DFT results

## Ti<sub>2</sub>MoCr (space group F-43m)
r2SCAN results
ΔE<sub>f</sub>: 0.12 eV atom⁻¹

## Hg<sub>5</sub>Ge<sub>8</sub>Bi<sub>7</sub> (space group P2<sub>1</sub>/m), no spin
r2SCAN+rVV10 results
ΔE<sub>f</sub>: 0.04 eV atom⁻¹